* Cu4MgSc in F-43m: LAK (remark: doubtful: it includes the strain energy of another functional's geometry) heat of formation -0.18 eV per atom